DFT results

layer of Zn adatoms on the (0001) surface of Ru (lateral cell area: 1.02 nm²) was studied in r2SCAN+rVV10//rev-vdW-DF2 (remark: not checked against measurements; lies above a mixture of thinner and denser layers in rev-vdW-DF2), where its mean adsorption energy per adsorbate (negative if bound) (3.9 per nm²) equals -2.23 eV, its mean adsorption energy per adsorbate (negative if bound) (5.9 per nm²) equals -2.24 eV, its mean adsorption energy per adsorbate (negative if bound) (7.9 per nm²) equals -2.32 eV, its mean adsorption energy per adsorbate (negative if bound) (9.8 per nm²) equals -2.32 eV, its mean adsorption energy per adsorbate (negative if bound) (11.8 per nm²) equals -2.40 eV and its mean adsorption energy per adsorbate (negative if bound) (13.8 per nm²) equals -2.44 eV.
Within RPBE//rev-vdW-DF2, the NO adsorbate layer on the N termination of ε-TaN(10-11) (lateral cell area: 1.12 nm²) (remark: not checked against measurements; the surface itself rearranges; at best metastable in rev-vdW-DF2) is found to have a mean adsorption energy per adsorbate (negative if bound) (6.3 per nm²) of -2.13 eV.
the CO(ads) layer on TiSi(210) (Si-term., b < c < a) (lateral cell area: 0.97 nm²) was studied in r2SCAN+rVV10//rev-vdW-DF2 (remark: not checked against measurements), where its mean adsorption energy per adsorbate (negative if bound) (10.3 per nm²) equals -1.19 eV and its mean adsorption energy per adsorbate (negative if bound) (13.3 per nm²) equals -0.94 eV.
adsorbed AlF on the Al/Ir-terminated (110) surface of IrAl (lateral cell area: 1.02 nm²) was studied in RPBE//rev-vdW-DF2 (remark: not checked against measurements), where its mean adsorption energy per adsorbate (negative if bound) (1.0 per nm²) equals -2.90 eV, its mean adsorption energy per adsorbate (negative if bound) (3.9 per nm²) equals -2.83 eV, its mean adsorption energy per adsorbate (negative if bound) (5.9 per nm²) equals -2.72 eV, its mean adsorption energy per adsorbate (negative if bound) (7.8 per nm²) equals -2.58 eV, its mean adsorption energy per adsorbate (negative if bound) (9.8 per nm²) equals -2.45 eV and its mean adsorption energy per adsorbate (negative if bound) (10.8 per nm²) equals -2.30 eV.